Calculations on orthorhombic lithium magnesium nitride with r²SCAN yield a bulk modulus of 104 GPa.
With r²SCAN, we obtain for the (110) face of BGGSe (BaGa₂GeSe₆) (P1) a surface energy of 0.39 J/m2.
Calculations on AgAsTeO₆ (P3̄1c) with r²SCAN yield a volume of 12.9 Å³/atom.
With r²SCAN, we obtain for the (111) face of Ho₄NiRh₃ (Pmmm) (no spin) a surface energy of 1.40 J/m2.
With r²SCAN, we obtain for SrBi2O6 (P-31m) a computed band gap of 1.77 eV. As measured, SrBi2O6 (P-31m) has an optical gap of 2.0 eV (diffuse reflectance).
Calculations on Ti4BeBi2 (I4/mcm) with r2SCAN+DMFT at 600 K with a fixed double counting, paramagnetic yield a paramagnet's gap by DMFT of 0.0 eV, a mass enhancement by DMFT of 1.46, an electronic heat capacity coefficient γ by DMFT, per formula unit of 34.4 mJ/(mol K²), a largest instantaneous local moment along one axis by DMFT of 1.69 μB and a paramagnet's largest lasting local moment along one axis by DMFT of 0.42 μB.
Calculations on MgTi₃N₄ (Cmmm) with r²SCAN yield a shear modulus of 199 GPa and a Young's modulus of 477 GPa.
Calculations on manganese metagermanate perovskite with r²SCAN yield a largest atomic moment of 4.14 μB, a magnetisation of 0.00 T and a lead of parallel spins over the best other order of -29 meV per magnetic atom. When MnGeO3 (orthorhombic, Pbca) is measured, the ordered moment is 4.37 μB (for Mn, 1.1 K, Mn I site).
With r²SCAN, we obtain for Fe₇Al (I4/mmm) a net magnetic moment of 2.20 μB/atom.
With r²SCAN, we obtain for the (151) face of Mn₅Ir (Cmmm) a work function of 4.41 eV.
Calculations on thallium gallium telluride (TlGaTe₂) (I4/mcm) with HSE06 yield a computed least direct gap of 0.92 eV.
Calculations on Ti₅Zn₂Ga (I4/mmm) with r²SCAN yield a bulk modulus of 115 GPa.